DFT results

When the gas-phase silylation reaction SiHCl3 + SiH2Cl2 → SiHCl2SiHCl2 + HCl is calculated with ωB97X-D3(BJ), the entropy of activation at 298 K with respect to the free reactants (singlet channel, 1 bar standard state) is -155.1 J/(mol K) and the zero-point energy correction to the activation enthalpy from separated reactants (singlet pathway) is -5.3 kJ/mol.

We ran ωB97X-D3(BJ) on the gas-phase ligand exchange Pt(CH3)2(CO)2 + AlCl3 → Pt(CH3)Cl(CO)2 + Al(CH3)Cl2 and found that its entropy of activation at 298 K with respect to the free reactants (singlet channel, 1 bar standard state) is -189.8 J/(mol K) and its zero-point energy correction to the activation enthalpy from separated reactants (singlet pathway) is 1.9 kJ/mol.

When the gas-phase reaction Ru(tmm)(CO)2 + Si(OH)3(Si(OH)3) → Ru(Si(OH)3)2(tmm)(CO)2 (second reactant: a molecular model of an oxygen vacancy, which is an Si-Si bond; surface modeled: silica; tmm: trimethylenemethane) is calculated with ωB97X-D3(BJ), the entropy of activation at 298 K with respect to the free reactants (singlet channel, 1 bar standard state) is -206.4 J/(mol K) and the zero-point energy correction to the activation enthalpy from separated reactants (singlet pathway) is 4.8 kJ/mol.

When the vapor-phase ligand metathesis of SiF4 with AlH3 giving SiHF3 and AlH2F is calculated with ωB97X-D3(BJ), the entropy of activation at 298 K with respect to the free reactants (singlet channel, 1 bar standard state) is -137.6 J/(mol K) and the zero-point energy correction to the activation enthalpy from separated reactants (singlet pathway) is 13.3 kJ/mol.

When the vapor-phase ligand metathesis of ZrCl4 with Si2H6 giving ZrHCl3 and SiH3SiH2Cl is calculated with ωB97X-D3(BJ), the entropy of activation at 298 K with respect to the free reactants (singlet channel, 1 bar standard state) is -161.6 J/(mol K) and the zero-point energy correction to the activation enthalpy from separated reactants (singlet pathway) is 6.4 kJ/mol.

When the vapor-phase ligand metathesis of Si(CH3)4 with BH3 giving SiH(CH3)3 and BH2CH3 is calculated with ωB97X-D3(BJ), the entropy of activation at 298 K with respect to the free reactants (singlet channel, 1 bar standard state) is -144.4 J/(mol K) and the zero-point energy correction to the activation enthalpy from separated reactants (singlet pathway) is 17.6 kJ/mol.

When the vapor-phase ligand metathesis of BCl3 with SiH3N(CH3)2 giving BCl2N(CH3)2 and SiH3Cl is calculated with ωB97X-D3(BJ), the entropy of activation at 298 K with respect to the free reactants (singlet channel, 1 bar standard state) is -194.6 J/(mol K) and the zero-point energy correction to the activation enthalpy from separated reactants (singlet pathway) is 10.0 kJ/mol.

When the gas-phase protolysis MoH2Cp2 + HCOOH → MoH2(HCOO)Cp + CpH is calculated with ωB97X-D3(BJ), the entropy of activation at 298 K with respect to the free reactants (singlet channel, 1 bar standard state) is -166.9 J/(mol K) and the zero-point energy correction to the activation enthalpy from separated reactants (singlet pathway) is 1.6 kJ/mol.

We ran ωB97X-D3(BJ) on the bimolecular gas-phase abstraction step CH3 + Al(CH3)3 → CH4 + Al(CH2)(CH3)2 and found that its activation entropy ΔS‡ at 298 K and 1 bar for the doublet pathway from isolated reactants is -118.9 J/(mol K) and its ZPVE term in the enthalpy barrier for the doublet channel with respect to infinitely separated reactants is -1.2 kJ/mol.

We ran ωB97X-D3(BJ) on the vapor-phase ligand metathesis of MoF6 with Al(CH3)3 giving Mo(CH3)F5 and Al(CH3)2F and found that its entropy of activation at 298 K with respect to the free reactants (singlet channel, 1 bar standard state) is -164.2 J/(mol K) and its zero-point energy correction to the activation enthalpy from separated reactants (singlet pathway) is 6.6 kJ/mol.

When the gas-phase conversion of WCl6 to W(HCOO)Cl5 via protonolysis by HCOOH with release of HCl is calculated with ωB97X-D3(BJ), the entropy of activation at 298 K with respect to the free reactants (singlet channel, 1 bar standard state) is -163.6 J/(mol K) and the zero-point energy correction to the activation enthalpy from separated reactants (singlet pathway) is -5.7 kJ/mol.

When the gas-phase reaction Al(CH3CH(CH3)O)(CH3)2 + Si(O)(OSiH3)3 → Al(CH3CH(CH2)O)(CH3)2 + Si(OH)(OSiH3)3 (second reactant: a molecular model of a non-bridging oxygen, which is an Si-O radical; surface modeled: silica) is calculated with ωB97X-D3(BJ), the activation entropy ΔS‡ at 298 K and 1 bar for the doublet pathway from isolated reactants is -260.9 J/(mol K) and the ZPVE term in the enthalpy barrier for the doublet channel with respect to infinitely separated reactants is -9.6 kJ/mol.

When the vapor-phase ligand metathesis of Ti(CH3)Cl3 with Si2H6 giving TiHCl3 and CH3SiH2SiH3 is calculated with ωB97X-D3(BJ), the entropy of activation at 298 K with respect to the free reactants (singlet channel, 1 bar standard state) is -177.4 J/(mol K) and the zero-point energy correction to the activation enthalpy from separated reactants (singlet pathway) is 12.5 kJ/mol.

We ran ωB97X-D3(BJ) on the gas-phase protolysis CoCp2 + HI → CoCpI + CpH and found that its activation entropy at 298 K and 1 bar (from separated reactants, quartet path) is -124.3 J/(mol K) and its zero-point contribution to the activation enthalpy (from separated reactants, quartet path) is 1.2 kJ/mol.

When the gas-phase silylation reaction Al(CH3)3 + SiHCl3 → Al(SiCl3)(CH3)2 + CH4 is calculated with ωB97X-D3(BJ), the entropy of activation at 298 K with respect to the free reactants (singlet channel, 1 bar standard state) is -162.1 J/(mol K) and the zero-point energy correction to the activation enthalpy from separated reactants (singlet pathway) is 1.2 kJ/mol.

When the gas-phase ligand exchange AlF3 + SiH2I2 → AlF2I + SiH2FI is calculated with ωB97X-D3(BJ), the entropy of activation at 298 K with respect to the free reactants (singlet channel, 1 bar standard state) is -165.4 J/(mol K) and the zero-point energy correction to the activation enthalpy from separated reactants (singlet pathway) is 4.1 kJ/mol.

We ran ωB97X-D3(BJ) on MoO2Br2 + CO → MoOBr2 + CO2 (O transfer, gas phase) and found that its entropy of activation at 298 K and 1 bar relative to the separated reactants on the triplet path is -126.8 J/(mol K) and its zero-point vibrational energy (ZPVE) contribution to the enthalpy of activation from the isolated reactants on the triplet surface is 1.0 kJ/mol.

When the gas-phase conversion of Co(CH2CHCH2)(CO)3 to Co(CH3O)(CO)3 via protonolysis by CH3OH with release of CH3CHCH2 is calculated with ωB97X-D3(BJ), the entropy of activation at 298 K and 1 bar relative to the separated reactants on the triplet path is -114.0 J/(mol K) and the zero-point vibrational energy (ZPVE) contribution to the enthalpy of activation from the isolated reactants on the triplet surface is -21.1 kJ/mol.

When the gas-phase reaction CoCp(CO)2 + Si(NH2)4 → Co(NHSi(NH2)3)(CO)2 + CpH (second reactant: a molecular model of an amino group; surface modeled: silicon nitride) is calculated with ωB97X-D3(BJ) (remark: another of the model's groups binds in the highest saddle, which may lie too low), the entropy of activation at 298 K and 1 bar relative to the separated reactants on the triplet path is -142.8 J/(mol K) and the zero-point vibrational energy (ZPVE) contribution to the enthalpy of activation from the isolated reactants on the triplet surface is -20.1 kJ/mol.

When the gas-phase silylation Pt(MeCp)(CH3)3 + SiH4 → Pt(SiH3)(CH3)3 + MeCpH (MeCpH: 1-methylcyclopentadiene) is calculated with ωB97X-D3(BJ), the entropy of activation at 298 K with respect to the free reactants (singlet channel, 1 bar standard state) is -164.5 J/(mol K) and the zero-point energy correction to the activation enthalpy from separated reactants (singlet pathway) is 3.6 kJ/mol.

When the gas-phase reaction Hf(CH3)2Cp2 + Si(OH)(CH3)(OSiH3)2 → Hf(OSi(CH3)(OSiH3)2)(CH3)2Cp + CpH (second reactant: a molecular model of a silanol beside a methyl; surface modeled: a low-k organosilicate) is calculated with ωB97X-D3(BJ), the entropy of activation at 298 K with respect to the free reactants (singlet channel, 1 bar standard state) is -210.8 J/(mol K) and the zero-point energy correction to the activation enthalpy from separated reactants (singlet pathway) is -10.8 kJ/mol.

We ran ωB97X-D3(BJ) on the gas-phase oxidative-addition pathway from Co(CH2CHCH2)(CO)2 + NH3 to CoH(CH2CHCH2)(NH2)(CO)2 and found that its entropy of activation at 298 K with respect to the free reactants (singlet channel, 1 bar standard state) is -150.1 J/(mol K) and its zero-point energy correction to the activation enthalpy from separated reactants (singlet pathway) is -1.7 kJ/mol.

When the gas-phase protolysis Pt(MeCp)(CH3)3 + N2H4 → Pt(NH2NH)(MeCp)(CH3)2 + CH4 is calculated with ωB97X-D3(BJ), the entropy of activation at 298 K with respect to the free reactants (singlet channel, 1 bar standard state) is -190.2 J/(mol K) and the zero-point energy correction to the activation enthalpy from separated reactants (singlet pathway) is -9.1 kJ/mol.

When the vapor-phase ligand metathesis of NbCl5 with Si2H6 giving NbHCl4 and SiH3SiH2Cl is calculated with ωB97X-D3(BJ), the entropy of activation at 298 K with respect to the free reactants (singlet channel, 1 bar standard state) is -159.5 J/(mol K) and the zero-point energy correction to the activation enthalpy from separated reactants (singlet pathway) is 5.8 kJ/mol.

When the gas-phase protolysis Pt(MeCp)(CH3)3 + CH3OH → Pt(CH3O)(CH3)3 + MeCpH (MeCpH: 1-methylcyclopentadiene) is calculated with ωB97X-D3(BJ), the entropy of activation at 298 K with respect to the free reactants (singlet channel, 1 bar standard state) is -184.8 J/(mol K) and the zero-point energy correction to the activation enthalpy from separated reactants (singlet pathway) is -3.5 kJ/mol.

We ran ωB97X-D3(BJ) on the protonolysis reaction MoCl5 + (CH3)2NNH2 → Mo(CH3N(CH3)NH)Cl4 + HCl in the gas phase and found that its activation entropy ΔS‡ at 298 K and 1 bar for the doublet pathway from isolated reactants is -200.4 J/(mol K) and its ZPVE term in the enthalpy barrier for the doublet channel with respect to infinitely separated reactants is -6.1 kJ/mol.

When the gas-phase reaction SiCl3(CH2CH2CH3) + Si(O)(OSiH3)3 → SiCl3(CH2CH2CH2) + Si(OH)(OSiH3)3 (second reactant: a molecular model of a non-bridging oxygen, which is an Si-O radical; surface modeled: silica) is calculated with ωB97X-D3(BJ), the activation entropy ΔS‡ at 298 K and 1 bar for the doublet pathway from isolated reactants is -227.3 J/(mol K) and the ZPVE term in the enthalpy barrier for the doublet channel with respect to infinitely separated reactants is -3.1 kJ/mol.

When the gas-phase reaction SiCl(CH3)3 + B(OH)(OSiH3)2 → Si(CH3)3(OB(OSiH3)2) + HCl (second reactant: a molecular model of boron's hydroxyl; surface modeled: silica) is calculated with ωB97X-D3(BJ), the entropy of activation at 298 K with respect to the free reactants (singlet channel, 1 bar standard state) is -169.7 J/(mol K) and the zero-point energy correction to the activation enthalpy from separated reactants (singlet pathway) is 2.7 kJ/mol.

We ran ωB97X-D3(BJ) on the gas-phase protolysis MoO2Br2 + HN(CH3)2 → MoO2(N(CH3)2)Br + HBr and found that its entropy of activation at 298 K with respect to the free reactants (singlet channel, 1 bar standard state) is -160.0 J/(mol K) and its zero-point energy correction to the activation enthalpy from separated reactants (singlet pathway) is -12.6 kJ/mol.

When the gas-phase oxidative-addition pathway from RhCl(PF3) + CH4 to RhH(CH3)Cl(PF3) is calculated with ωB97X-D3(BJ), the entropy of activation at 298 K and 1 bar relative to the separated reactants on the triplet path is -115.3 J/(mol K) and the zero-point vibrational energy (ZPVE) contribution to the enthalpy of activation from the isolated reactants on the triplet surface is -8.3 kJ/mol.

We ran ωB97X-D3(BJ) on the gas-phase protolysis Ru(C2H5)Cp(CO)2 + CH3CH(CH3)OH → Ru(CH3CH(CH3)O)Cp(CO)2 + C2H6 and found that its entropy of activation at 298 K with respect to the free reactants (singlet channel, 1 bar standard state) is -190.4 J/(mol K) and its zero-point energy correction to the activation enthalpy from separated reactants (singlet pathway) is -10.1 kJ/mol.

When the gas-phase silylation reaction Ga(C2H5)3 + Si2H6 → Ga(C2H5)2(SiH3) + SiH3CH2CH3 is calculated with ωB97X-D3(BJ), the entropy of activation at 298 K with respect to the free reactants (singlet channel, 1 bar standard state) is -191.1 J/(mol K) and the zero-point energy correction to the activation enthalpy from separated reactants (singlet pathway) is 13.4 kJ/mol.